DFT results

Q: What does rev-vdW-DF2 give for the reaction WCl6(g) + 3 H2O(g) → W(s) + 3/2 O2(g) + 6 HCl(g) (remark: this method missed its lab check, putting depositions too far uphill)?
A: The electronic reaction energy is 8.55 eV, the reaction free energy with each gas at 1 bar (200 °C) is 5.66 eV, the reaction free energy with each gas at 1 bar (300 °C) is 5.18 eV and the reaction free energy with each gas at 1 bar (400 °C) is 4.70 eV.